DFT results

[DFT (PBE)] Cs2Ni2Cl3I3 (space group #8): minimum first-shell coordination distance d_min of I = 2.752 Å, maximum first-shell I–neighbour separation r_max = 2.773 Å
[PBE+D3(BJ)] antimony sulfoiodide (space group #11): minimum first-shell coordination distance d_min of I = 3.115 Å, maximum first-shell I–neighbour separation r_max = 3.395 Å
[DFT (r2SCAN)] Cu4ICl3 (space group #215), (111)-plane biaxial strain: -3% (remark: doubtful): minimum first-shell coordination distance d_min of I = 2.515 Å, maximum first-shell I–neighbour separation r_max = 2.574 Å
[r2SCAN+D3(BJ)] WAsI (space group Pm): minimum first-shell coordination distance d_min of I = 2.700 Å, maximum first-shell I–neighbour separation r_max = 2.820 Å